DFT results

* an isolated pair of neutral Y and Mo atoms, lowest electronic state found, classical scattering by the repulsive part of the potential, by centre-of-mass energy: scalar-relativistic ωB97M-V (remark: not checked against measurements) momentum-transfer cross section (at 100 eV) 4.64 Å², momentum-transfer cross section (at 300 eV) 3.04 Å², momentum-transfer cross section (at 1000 eV) 1.69 Å², momentum-transfer cross section (at 3000 eV) 0.879 Å²
* an isolated pair of neutral He and F atoms, lowest electronic state found, classical scattering by the repulsive part of the potential, by centre-of-mass energy: scalar-relativistic ωB97M-V (remark: not checked against measurements) momentum-transfer cross section (at 100 eV) 0.595 Å², momentum-transfer cross section (at 300 eV) 0.272 Å², momentum-transfer cross section (at 1000 eV) 0.0912 Å², momentum-transfer cross section (at 3000 eV) 0.0245 Å²
* isolated neutral Tc–Pd diatomic system, vs. Ecm, classical scattering on the repulsive part of V(r), lowest state found: scalar-relativistic LDA (remark: not checked against measurements) momentum-transfer cross section (at 100 eV) 4.53 Å², momentum-transfer cross section (at 300 eV) 3.03 Å², momentum-transfer cross section (at 1000 eV) 1.79 Å², momentum-transfer cross section (at 3000 eV) 0.978 Å²
* isolated neutral Rh–W diatomic system, vs. Ecm, classical scattering on the repulsive part of V(r), lowest state found: scalar-relativistic ωB97M-V (remark: not checked against measurements) momentum-transfer cross section (at 100 eV) 4.75 Å², momentum-transfer cross section (at 300 eV) 3.25 Å², momentum-transfer cross section (at 1000 eV) 1.95 Å², momentum-transfer cross section (at 3000 eV) 1.11 Å²
* isolated neutral Si–Fe diatomic system, vs. Ecm, classical scattering on the repulsive part of V(r), lowest state found: scalar-relativistic CCSD(T) (remark: not checked against measurements; a point of its curve is missing) momentum-transfer cross section (at 100 eV) 2.88 Å², momentum-transfer cross section (at 300 eV) 1.74 Å², momentum-transfer cross section (at 1000 eV) 0.841 Å², momentum-transfer cross section (at 3000 eV) 0.383 Å²
* isolated neutral Co–Xe diatomic system, vs. Ecm, classical scattering on the repulsive part of V(r), lowest state found: scalar-relativistic r2SCAN (remark: not checked against measurements) momentum-transfer cross section (at 100 eV) 4.39 Å², momentum-transfer cross section (at 300 eV) 2.78 Å², momentum-transfer cross section (at 1000 eV) 1.53 Å², momentum-transfer cross section (at 3000 eV) 0.810 Å²
* isolated neutral H–Kr diatomic system, vs. Ecm, classical scattering on the repulsive part of V(r), lowest state found: scalar-relativistic ωB97M-V (remark: not checked against measurements) momentum-transfer cross section (at 100 eV) 1.01 Å², momentum-transfer cross section (at 300 eV) 0.433 Å², momentum-transfer cross section (at 1000 eV) 0.146 Å², momentum-transfer cross section (at 3000 eV) 0.0465 Å²
* isolated neutral Cl–Ir diatomic system, vs. Ecm, classical scattering on the repulsive part of V(r), lowest state found: scalar-relativistic MP2 (remark: not checked against measurements) momentum-transfer cross section (at 100 eV) 4.00 Å², momentum-transfer cross section (at 300 eV) 2.58 Å², momentum-transfer cross section (at 1000 eV) 1.41 Å², momentum-transfer cross section (at 3000 eV) 0.727 Å²
* isolated neutral Sb–Re diatomic system, vs. Ecm, classical scattering on the repulsive part of V(r), lowest state found: scalar-relativistic PBE0 (remark: not checked against measurements) momentum-transfer cross section (at 100 eV) 5.69 Å², momentum-transfer cross section (at 300 eV) 3.68 Å², momentum-transfer cross section (at 1000 eV) 2.11 Å², momentum-transfer cross section (at 3000 eV) 1.19 Å²
* isolated neutral O–Ar diatomic system, vs. Ecm, classical scattering on the repulsive part of V(r), lowest state found: scalar-relativistic Hartree-Fock (remark: not checked against measurements) momentum-transfer cross section (at 100 eV) 2.06 Å², momentum-transfer cross section (at 300 eV) 1.22 Å², momentum-transfer cross section (at 1000 eV) 0.531 Å², momentum-transfer cross section (at 3000 eV) 0.209 Å²
* isolated neutral Al–Si diatomic system, vs. Ecm, classical scattering on the repulsive part of V(r), lowest state found: scalar-relativistic r2SCAN (remark: not checked against measurements) momentum-transfer cross section (at 100 eV) 2.65 Å², momentum-transfer cross section (at 300 eV) 1.42 Å², momentum-transfer cross section (at 1000 eV) 0.644 Å², momentum-transfer cross section (at 3000 eV) 0.253 Å²
* isolated neutral La–Hg diatomic system, vs. Ecm, classical scattering on the repulsive part of V(r), lowest state found: scalar-relativistic PBE0 (remark: not checked against measurements) momentum-transfer cross section (at 100 eV) 5.99 Å², momentum-transfer cross section (at 300 eV) 3.91 Å², momentum-transfer cross section (at 1000 eV) 2.31 Å², momentum-transfer cross section (at 3000 eV) 1.30 Å²
* an isolated pair of neutral Br and Pd atoms, lowest electronic state found, classical scattering by the repulsive part of the potential, by centre-of-mass energy: scalar-relativistic CCSD(T) (remark: not checked against measurements) momentum-transfer cross section (at 100 eV) 4.52 Å², momentum-transfer cross section (at 300 eV) 2.96 Å², momentum-transfer cross section (at 1000 eV) 1.65 Å²
* an isolated pair of neutral Ti and Zr atoms, lowest electronic state found, classical scattering by the repulsive part of the potential, by centre-of-mass energy: scalar-relativistic PBE0 (remark: not checked against measurements) momentum-transfer cross section (at 100 eV) 3.86 Å², momentum-transfer cross section (at 300 eV) 2.43 Å², momentum-transfer cross section (at 1000 eV) 1.31 Å², momentum-transfer cross section (at 3000 eV) 0.646 Å²
* isolated neutral Br–Kr diatomic system, vs. Ecm, classical scattering on the repulsive part of V(r), lowest state found: scalar-relativistic ωB97M-V (remark: not checked against measurements) momentum-transfer cross section (at 100 eV) 4.77 Å², momentum-transfer cross section (at 300 eV) 2.84 Å², momentum-transfer cross section (at 1000 eV) 1.48 Å², momentum-transfer cross section (at 3000 eV) 0.776 Å²
* isolated neutral P–Sn diatomic system, vs. Ecm, classical scattering on the repulsive part of V(r), lowest state found: scalar-relativistic r2SCAN (remark: not checked against measurements) momentum-transfer cross section (at 100 eV) 4.01 Å², momentum-transfer cross section (at 300 eV) 2.42 Å², momentum-transfer cross section (at 1000 eV) 1.27 Å², momentum-transfer cross section (at 3000 eV) 0.608 Å²
* an isolated pair of neutral Fe and Ta atoms, lowest electronic state found, classical scattering by the repulsive part of the potential, by centre-of-mass energy: scalar-relativistic ωB97M-V (remark: not checked against measurements) momentum-transfer cross section (at 100 eV) 3.80 Å², momentum-transfer cross section (at 300 eV) 2.55 Å², momentum-transfer cross section (at 1000 eV) 1.52 Å², momentum-transfer cross section (at 3000 eV) 0.846 Å²
* an isolated pair of neutral As and Br atoms, lowest electronic state found, classical scattering by the repulsive part of the potential, by centre-of-mass energy: scalar-relativistic PBE0 (remark: not checked against measurements) momentum-transfer cross section (at 100 eV) 4.23 Å², momentum-transfer cross section (at 300 eV) 2.57 Å², momentum-transfer cross section (at 1000 eV) 1.41 Å², momentum-transfer cross section (at 3000 eV) 0.737 Å²
* an isolated pair of neutral Ge and Cs atoms, lowest electronic state found, classical scattering by the repulsive part of the potential, by centre-of-mass energy: scalar-relativistic ωB97M-V (remark: not checked against measurements) momentum-transfer cross section (at 100 eV) 5.15 Å², momentum-transfer cross section (at 300 eV) 3.13 Å², momentum-transfer cross section (at 1000 eV) 1.72 Å², momentum-transfer cross section (at 3000 eV) 0.897 Å²
* isolated neutral Mo–Au diatomic system, vs. Ecm, classical scattering on the repulsive part of V(r), lowest state found: scalar-relativistic LDA (remark: not checked against measurements) momentum-transfer cross section (at 100 eV) 5.14 Å², momentum-transfer cross section (at 300 eV) 3.40 Å², momentum-transfer cross section (at 1000 eV) 2.01 Å², momentum-transfer cross section (at 3000 eV) 1.13 Å²
* isolated neutral Mo–Ba diatomic system, vs. Ecm, classical scattering on the repulsive part of V(r), lowest state found: scalar-relativistic LDA (remark: not checked against measurements) momentum-transfer cross section (at 100 eV) 5.41 Å², momentum-transfer cross section (at 300 eV) 3.50 Å², momentum-transfer cross section (at 1000 eV) 1.94 Å², momentum-transfer cross section (at 3000 eV) 1.05 Å²
* an isolated pair of neutral Ar and Fe atoms, lowest electronic state found, classical scattering by the repulsive part of the potential, by centre-of-mass energy: scalar-relativistic LDA (remark: not checked against measurements) momentum-transfer cross section (at 100 eV) 3.03 Å², momentum-transfer cross section (at 300 eV) 1.79 Å², momentum-transfer cross section (at 1000 eV) 0.944 Å², momentum-transfer cross section (at 3000 eV) 0.446 Å²
* isolated neutral Rh–Ag diatomic system, vs. Ecm, classical scattering on the repulsive part of V(r), lowest state found: scalar-relativistic Hartree-Fock (remark: not checked against measurements) momentum-transfer cross section (at 100 eV) 5.08 Å², momentum-transfer cross section (at 300 eV) 3.20 Å², momentum-transfer cross section (at 1000 eV) 1.84 Å², momentum-transfer cross section (at 3000 eV) 1.02 Å²
* an isolated pair of neutral Be and As atoms, lowest electronic state found, classical scattering by the repulsive part of the potential, by centre-of-mass energy: scalar-relativistic CCSD(T) (remark: not checked against measurements) momentum-transfer cross section (at 100 eV) 1.98 Å², momentum-transfer cross section (at 300 eV) 1.03 Å², momentum-transfer cross section (at 1000 eV) 0.440 Å², momentum-transfer cross section (at 3000 eV) 0.169 Å²
* an isolated pair of neutral Sr and Ba atoms, lowest electronic state found, classical scattering by the repulsive part of the potential, by centre-of-mass energy: scalar-relativistic PBE0 (remark: not checked against measurements) momentum-transfer cross section (at 100 eV) 6.08 Å², momentum-transfer cross section (at 300 eV) 3.64 Å², momentum-transfer cross section (at 1000 eV) 1.91 Å², momentum-transfer cross section (at 3000 eV) 1.01 Å²
* isolated neutral Zn–Tl diatomic system, vs. Ecm, classical scattering on the repulsive part of V(r), lowest state found: scalar-relativistic PBE0 (remark: not checked against measurements) momentum-transfer cross section (at 100 eV) 4.81 Å², momentum-transfer cross section (at 300 eV) 3.11 Å², momentum-transfer cross section (at 1000 eV) 1.74 Å², momentum-transfer cross section (at 3000 eV) 0.965 Å²
* an isolated pair of neutral Cr and Br atoms, lowest electronic state found, classical scattering by the repulsive part of the potential, by centre-of-mass energy: scalar-relativistic ωB97M-V (remark: not checked against measurements) momentum-transfer cross section (at 100 eV) 3.93 Å², momentum-transfer cross section (at 300 eV) 2.40 Å², momentum-transfer cross section (at 1000 eV) 1.24 Å², momentum-transfer cross section (at 3000 eV) 0.613 Å²
* isolated neutral Be–I diatomic system, vs. Ecm, classical scattering on the repulsive part of V(r), lowest state found: scalar-relativistic MP2 (remark: not checked against measurements) momentum-transfer cross section (at 100 eV) 2.71 Å², momentum-transfer cross section (at 300 eV) 1.43 Å², momentum-transfer cross section (at 1000 eV) 0.626 Å²
* an isolated pair of neutral Sn atoms, lowest electronic state found, classical scattering by the repulsive part of the potential, by centre-of-mass energy: scalar-relativistic LDA (remark: not checked against measurements) momentum-transfer cross section (at 100 eV) 5.37 Å², momentum-transfer cross section (at 300 eV) 3.56 Å², momentum-transfer cross section (at 1000 eV) 2.04 Å², momentum-transfer cross section (at 3000 eV) 1.10 Å²
* an isolated pair of neutral Ge and In atoms, lowest electronic state found, classical scattering by the repulsive part of the potential, by centre-of-mass energy: scalar-relativistic LDA (remark: not checked against measurements) momentum-transfer cross section (at 100 eV) 4.45 Å², momentum-transfer cross section (at 300 eV) 2.89 Å², momentum-transfer cross section (at 1000 eV) 1.61 Å²
* an isolated pair of neutral Nb and Mo atoms, lowest electronic state found, classical scattering by the repulsive part of the potential, by centre-of-mass energy: scalar-relativistic LDA (remark: not checked against measurements) momentum-transfer cross section (at 100 eV) 4.31 Å², momentum-transfer cross section (at 300 eV) 2.95 Å², momentum-transfer cross section (at 1000 eV) 1.72 Å², momentum-transfer cross section (at 3000 eV) 0.901 Å²
* an isolated pair of neutral Rb and Te atoms, lowest electronic state found, classical scattering by the repulsive part of the potential, by centre-of-mass energy: scalar-relativistic CCSD(T) (remark: not checked against measurements) momentum-transfer cross section (at 100 eV) 5.66 Å², momentum-transfer cross section (at 300 eV) 3.43 Å², momentum-transfer cross section (at 1000 eV) 1.86 Å², momentum-transfer cross section (at 3000 eV) 0.974 Å²